DFT results

YSc<sub>3</sub>In<sub>4</sub>O<sub>12</sub> in R3, rhombohedral; PBE; mass density 5.628 g/cc; average nearest-neighbor distance 2.113 Å; a-axis length 5.510 Å; unit-cell parameter c 29.46 Å; mean separation ⟨d⟩ between scandium and its 6 closest neighbors 2.155 Å; mean separation ⟨d⟩ between yttrium and its 6 closest neighbors 2.275 Å
ordered Al<sub>0.5</sub>Ga<sub>0.5</sub>Sb in P-4m2, tetragonal; PBEsol; mass density 4.877 g/cc; average nearest-neighbor distance 2.656 Å; mean separation ⟨d⟩ between gallium and its 4 closest neighbors 2.653 Å; mean separation ⟨d⟩ between aluminum and its 4 closest neighbors 2.666 Å
Al<sub>3</sub>GaN<sub>2</sub>As<sub>2</sub> in Fmm2, orthorhombic; PBEsol; mass density 4.307 g/cc; average nearest-neighbor distance 2.088 Å; a-axis length 6.997 Å; lattice parameter b 7.187 Å; unit-cell parameter c 10.07 Å; mean separation ⟨d⟩ between gallium and its 2 closest neighbors 2.116 Å
PdPt<sub>3</sub>Se<sub>4</sub>S<sub>4</sub> in P-1, triclinic; PBEsol; mass density 7.393 g/cc; average nearest-neighbor distance 2.287 Å; a-axis length 5.533 Å; lattice parameter b 5.653 Å; unit-cell parameter c 8.158 Å; mean separation ⟨d⟩ between palladium and its 4 closest neighbors 2.374 Å